β-silicon nitride, silver atom occupying a silicon lattice site (Ag$_{Si}$), q = 0, S = 3/2, approximate Cs symmetry by HSE06 hybrid DFT → net spin on all the Ag atoms 0.72 electrons, net spin on all the N atoms 2.21 electrons, net spin on all the Si atoms 0.07 electrons